formula  case  functional  remark  result
bare β-Si3N4(0001)  surface Si atom (bonded to 3 N, and to C of the adsorbate; 0.1 Å below the adsorbate-free surface's top heavy atom) beside the adsorbed product of the step AlMe2(OiPr) → AlMe(OiPr)* + Me*, coverage 0.67 per nm²  HSE06 ΔSCF on r²SCAN+rVV10 geometries  its lab check passed, but had no case like this; the surface is metastable, as it has a lower form; the product may have lower forms  E_B(Si 2p3/2) (adsorbate-free surface E_vac = 0, calibrated to one experimental line) 106.63 eV; Si 2p3/2 CLS relative to the substrate component -0.18 eV
Si(100)-2×1 surface saturated with H–Si–Si–OH dimers, all oriented the same way within a row  surface Si atom (bonded to H and 2 Si, and to Br of the adsorbate; 1.6 Å below the adsorbate-free surface's top heavy atom) beside reacted Br2 (split into 2 × Br (on Si)), 0.85 nm⁻² coverage  PBEsol ΔSCF on r²SCAN+rVV10 geometries  its lab check passed, but had no case like this; the surface is metastable, as it has a lower form; other products may be lower  E_B(Si 2p3/2) (adsorbate-free surface E_vac = 0, calibrated to one experimental line) 104.68 eV; Si 2p3/2 CLS relative to the substrate component 0.97 eV
dimerized (100) surface of Si₀.₅Ge₀.₅ with (2×1) periodicity and one chlorine atom adsorbed on each dimer atom  surface Si atom (bonded to Cl and 2 Ge, and to O of the adsorbate; 2.0 Å below the adsorbate-free surface's top heavy atom) beside reacted RuO4 (split into O2Ru (on Ge and Si), O (on Ge and Si) and O (on Si)), 0.82 nm⁻² coverage  r²SCAN ΔSCF on r²SCAN+rVV10 geometries  its lab check passed, but had no case like this; one random arrangement of the alloy; other products may be lower  E_B(Si 2p3/2) (adsorbate-free surface E_vac = 0, calibrated to one experimental line) 106.63 eV; Si 2p3/2 CLS relative to the substrate component 1.32 eV; Si 2p3/2 CLS in the initial-state approximation, relative to the substrate peak 0.71 eV; Si 2p3/2 final-state shift vs. the substrate line 0.61 eV
hydroxylated monoclinic HfO2(-111), with 2.3 terminal OH and 2.3 bridging OH per nm²  Si atom (bonded to 2 Cl, and to O of the surface) of intact adsorbed SiCl2, coverage 0.76 per nm²  PBEsol ΔSCF on r²SCAN+rVV10 geometries  its lab check passed, but had no case like this; at best metastable, as a reacted form is lower  E_B(Si 2p3/2) (adsorbate-free surface E_vac = 0, calibrated to one experimental line) 106.64 eV
bare 4H-polytype SiC(112̄0)  surface Si atom (bonded to 3 C, and to C of the adsorbate; 0.1 Å above the adsorbate-free surface's top heavy atom) beside reacted InMe3 (split into CH3In (on C and Si), CH3 (on Si) and CH3 (on C)), 0.93 nm⁻² coverage  HSE06 ΔSCF on r²SCAN+rVV10 geometries  its lab check passed, but had no case like this; other products may be lower  E_B(Si 2p3/2) (adsorbate-free surface E_vac = 0, calibrated to one experimental line) 105.03 eV; Si 2p3/2 CLS relative to the substrate component -0.53 eV
hydroxylated wz-ZnO(0001) (5.6 μ-OH nm⁻²)  Si atom (bonded to H and 3 Cl, and to O of the surface) of intact adsorbed SiHCl3, 0.92 nm⁻² coverage  PBEsol ΔSCF on r²SCAN+rVV10 geometries  its lab check passed, but had no case like this; the slab has an unscreened polarization field; the slab's own field lowers the top's lines by roughly 0.2 eV against the substrate's; at best metastable, as a reacted form is lower; a bond of the surface opens  E_B(Si 2p3/2) (adsorbate-free surface E_vac = 0, calibrated to one experimental line) 105.93 eV
bare C54-TiSi2(001)  surface Si atom (bonded to 4 Ti, and to Si of the adsorbate; 0.1 Å above the adsorbate-free surface's top heavy atom) beside reacted SiMe3(OMe) (split into C3H9Si (on Si and Ti) and CH3O (on Ti)), coverage 0.64 per nm²  PBEsol ΔSCF on r²SCAN+rVV10 geometries  its lab check passed, but had no case like this; the thin slab distorts; the surface is metastable, as it has a lower form; other products may be lower  Si 2p3/2 core-level binding energy relative to E_F (calibrated against one experimental peak) 99.35 eV; Si 2p3/2 CLS relative to the substrate component 0.19 eV